Calculations on the Ag₃Zn(111) surface (Pm-3m) (11.5 Å film) with PBEsol yield a surface energy γ of 1.01 J/m^2. With HSE06, we obtain for the neutral point defect S(Mo) (next to 6 S) in Mo₂S₃Se (P3m1) (24-atom cell) (remark: doubtful: the moment doesn't fit the electron count, so bands are partly filled on this k-mesh) a calculated occupied-unoccupied gap of 0.000 eV, a net spin magnetization integrated over the cell of 1.5 μ_B and a largest on-site spin moment of 0.267 μ_B.